RhPd3Y2Ge4 (space group P-4m2, No. 115), neutral Pd vacancy (4-fold site), supercell size: 40 atoms
functional: optB88-vdW
density of states within about 0.4 eV of the Fermi level: 0.517 states/eV per atom

InTa2Se2S2 (space group Imm2, No. 44)
functional: DFT (r2SCAN)
energy of formation: -0.99 eV/atom